Computed values

YScAl2O6 (Pmn21)
functional: SevenNet-0 (machine-learned potential)
transverse speed of sound in a polycrystal: 4.691 km/s
elastic Debye temperature: 721.0 K

Ir2AuZn3 (P2/m)
functional: PBEsol
remark: doubtful: it relaxed to a cell whose proportions differ from the given one's by over 8%
volume: 13.9 Å³/atom

MnAlTe4 (P2/m), two-dimensional crystal, 1L
functional: HSE06
calculated band gap: 0.00 eV

Ba2SrCaTe4 (P2/m), Te-site As (As_Te) (next to 3 Ba, 2 Ca and 1 Sr), 4.17% As substitution
functional: MN15
remark: doubtful
calculated widest gap near the Fermi level: 2.708 eV

SrNi3Ge2 (P63/mmc), (10-10) surface, 3.5 Å film
functional: r²SCAN
surface energy: 1.65 J/m2

stannite Cu2HgSnSe4
functional: LAK
remark: doubtful: it includes the strain energy of another functional's geometry
formation energy: -0.30 eV/atom

Bi2Te2Se (P21/m), (010) surface, 4.3 Å film
functional: TM
remark: doubtful: it includes the strain energy of another functional's geometry
surface energy: 0.26 J/m2

Pt2Ni2Cu5Al (C2), Cu-site Mn (Mn_Cu) (next to 2 Al, 6 Cu, 2 Ni and 2 Pt), substitution level 1/15
functional: r2SCAN+rVV10
substitution energy: -0.40 eV